Computed values

We ran r2SCAN meta-GGA on the rhombohedral Pb2CGe(11-20) surface (No. 160) (6.1 Å film) and found that its DOS near E_F (about ±0.2 eV) is 0.316 states/eV per atom.

When SrPdAgAs2 (P4/nmm) is calculated with r2SCAN+D3(BJ)-ATM, the DOS near E_F (about ±0.2 eV) is 0.265 states/eV per atom.

We ran HSE06 hybrid DFT on tetragonal NiPd2 (No. 139) and found that its DOS near E_F (about ±0.2 eV) is 0.307 states/eV per atom, its spin polarisation near the Fermi level is -36.99 % and its largest on-site spin moment is 1.338 μ_B.

We ran r2SCAN+D3(BJ) on the tetragonal Sn3Sc4Y2O2(101) surface (No. 139) (4.3 Å film) and found that its DOS near E_F (about ±0.2 eV) is 0.920 states/eV per atom.

When Au2Cu2Sn3Bi (P3m1) is calculated with HSE06 hybrid DFT, the DOS near E_F (about ±0.2 eV) is 0.351 states/eV per atom.

We ran DFT-LDA on the (001) surface of ScRu4Sn6 (I-42m) (4.9 Å film) (remark: doubtful) and found that its DOS near E_F (about ±0.2 eV) is 1.137 states/eV per atom.

When monoclinic Sn6AuPdSb2 (No. 5) is calculated with DFT-LDA (remark: doubtful), the DOS near E_F (about ±0.2 eV) is 0.422 states/eV per atom.

We ran WC on the tetragonal Al4Cu2Fe(101) surface (No. 139) (11.5 Å film) and found that its DOS near E_F (about ±0.2 eV) is 0.448 states/eV per atom.

When the (110) surface of CaYPt2 (Fm-3m) (12.1 Å film) is calculated with TM (remark: doubtful), the DOS near E_F (about ±0.2 eV) is 0.582 states/eV per atom.

When tetragonal Fe2SrP2 (No. 139) is calculated with PBEsol+SOC, the DOS near E_F (about ±0.2 eV) is 0.469 states/eV per atom.

We ran SOGGA on the tetragonal CuRhScSi2(100) surface (No. 119) (5.7 Å film) and found that its DOS near E_F (about ±0.2 eV) is 0.818 states/eV per atom.

When a slab model of the (110) surface of ZnNiY2 (about 10 Å thick) is calculated with BEEF-vdW, the DOS near E_F (about ±0.2 eV) is 0.781 states/eV per atom.

When the hexagonal PdHfSi(10-10) surface (No. 189) (7.6 Å film) is calculated with r2SCAN+rVV10+SOC, the DOS near E_F (about ±0.2 eV) is 0.392 states/eV per atom.

We ran r2SCAN meta-GGA on a slab model of the (100) surface of MnWTa2 (about 9 Å thick ({110} on the underlying cubic axes), with Re for the outermost Mn) and found that its DOS near E_F (about ±0.2 eV) is 0.713 states/eV per atom.

When the (100) surface of SrPdAuSi2 (I-4m2) (4.3 Å film) is calculated with GAM (remark: doubtful), the DOS near E_F (about ±0.2 eV) is 0.487 states/eV per atom.

When the orthorhombic Zn3Au2(100) surface (No. 43) (4.6 Å film) is calculated with DFT (PBEsol), the DOS near E_F (about ±0.2 eV) is 0.379 states/eV per atom.